Computed values

| Compound | Space group | Case | Functional | Electron affinity χ [eV] |
|---|---|---|---|---|
| Pb2Bi2Te5 | Cm | (010) surface, 6.3 Å film | GGA-PBEsol | 3.6 |
| β-TaNO(001) surface | P21/c | slab thickness = 5.1 Å | rSCAN | 4.9 |
| orthorhombic Ta3N5(001) surface | - | slab thickness = 15.4 Å | LDA | 3.8 |
| BiSbI6 | R3 | sheet, 2 layers | r2SCAN+D3(BJ) | 3.9 |